First-principles data

Task: estimate the DFT-PBEsol result for gallium substituting for gold (Ga<sub>Au</sub>) (next to 2 In, 4 Mg and 3 Y) in Mg<sub>2</sub>Y<sub>3</sub>Au<sub>3</sub>In [Cm, monoclinic] (1 in 9).
Answer: near-Fermi-level density of states (DOS, window half-width ≈ 0.4 eV) 0.596 states/eV per atom

Q: What does DFT-PBEsol give for a neutral tin monovacancy (V<sub>Sn</sub>) (4-fold site) in Ca<sub>2</sub>Rh<sub>4</sub>Sn<sub>3</sub>Sb [P-4m2, tetragonal] (30-atom cell)?
A: The near-Fermi-level density of states (DOS, window half-width ≈ 0.4 eV) is 0.529 states/eV per atom.

Task: estimate the r2SCAN+rVV10 result for gallium substituting for aluminum (Ga<sub>Al</sub>) in Zr<sub>2</sub>ZnAl [I4/mmm, tetragonal] (1 in 8).
Answer: near-Fermi-level density of states (DOS, window half-width ≈ 0.4 eV) 0.681 states/eV per atom

Task: estimate the r2SCAN+D3(BJ)-ATM result for tungsten substituting for titanium (W<sub>Ti</sub>) in Ti<sub>2</sub>NbTa<sub>2</sub>C<sub>5</sub> [R-3m, rhombohedral] (1 in 8).
Answer: near-Fermi-level density of states (DOS, window half-width ≈ 0.4 eV) 0.298 states/eV per atom